[rev-vdW-DF2] adsorbed SiO on Mo(110) with preadsorbed O at 10.7 atoms/nm², in-plane cell area 1.12 nm² (remark: the layer has a lower arrangement that the search missed): net Bader charge on the adsorbate = -0.58 e, work function change on adsorption = 0.04 eV, highest harmonic wavenumber of the adsorbate = 611 cm-1
[r2SCAN+rVV10] MoO2Cl2 adsorbed on Ru(0001), with a full layer of H in fcc hollows, coverage 0.99 per nm², intact: net Bader charge on the adsorbate = -0.05 e, work function change on adsorption = 0.16 eV
[r2SCAN+rVV10] chlorotrimethylsilane on the clean Ir(111) surface, non-dissociative adsorption, θ = 0.98 nm⁻² (remark: at best metastable, as a reacted form is lower in r2SCAN+rVV10): net Bader charge on the adsorbate = 0.09 e, work function change on adsorption = -1.33 eV
[r2SCAN+rVV10] EtOH adsorbed on Si(100)-(2×1), with one OH and one H on each dimer, and every OH on the same side of the row, non-dissociative adsorption, θ = 0.85 nm⁻²: net Bader charge on the adsorbate = 0.01 e, vacuum level shift on adsorption = 0.09 eV
[r2SCAN+rVV10] BH3 adsorbed on silanol-terminated α-quartz SiO2(0001), 9.7 geminal Si–OH nm⁻², non-dissociative adsorption, θ = 0.70 nm⁻²: net Bader charge on the adsorbate = 0.00 e, vacuum level shift on adsorption = 0.38 eV
[r2SCAN+rVV10] Me2S2 adsorbed on bare Cu(111), non-dissociative adsorption, θ = 1.14 nm⁻² (remark: at best metastable, as a reacted form is lower in r2SCAN+rVV10): net Bader charge on the adsorbate = 0.08 e, work function change on adsorption = -1.56 eV